Computed values

We ran PBEsol on r2SCAN+rVV10 geometries on a free-standing HfO2 slab (parent phase: polar orthorhombic Pca21, orientation: (010), cation layers: 6) (polar axis c, 2×1 cell, bare, doped with 2 Gd for Hf and 1 O vacancy per 53 Å² cell, dopants in the second cation layer at the face with the higher vacuum level before doping) (remark: not checked against measurements) and found that its solution energy E_sol referenced to C-type Gd2O3 and monoclinic HfO2 is -0.348 eV per Gd and its Δ(ΔE_vac) on doping (higher minus lower vacuum-level face of the undoped film) is -0.41 eV.